compound; space group; method; density of states within about 0.4 eV of the Fermi level [states/eV per atom]
Hf2ZrW3C6; C2/m; r2SCAN-L; 0.285